Calculated properties

tetragonal barium titanate (P4mm, #99), under biaxial strain of -1.2% in the (001) plane by rigid-ion Morse (force field) (remark: doubtful) => energy relative to the unstrained structure 2.505 meV/atom, direction-averaged in-plane stress σ_ip (positive for tension) -2.639 GPa
InAlO3 (R3c), +2.25% biaxial strain in the (0001) plane, other dimensions held by SevenNet-0 (machine-learned potential) => energy relative to the unstrained structure 14.73 meV/atom, direction-averaged in-plane stress σ_ip (positive for tension) 9.444 GPa
tetragonal Ba₂ZrTiO₆ (P4/mmm, #123), under biaxial strain of +1% in the (110) plane by DFT (PBEsol) => energy relative to the unstrained structure 2.691 meV/atom, direction-averaged in-plane stress σ_ip (positive for tension) 3.398 GPa
trigonal Cd₄Hg₂SSe₅ (P3m1, #156), uniaxially strained by -1% along [0001] by DFT-LDA => energy relative to the unstrained structure 0.568 meV/atom, uniaxial stress (tension positive) -0.632 GPa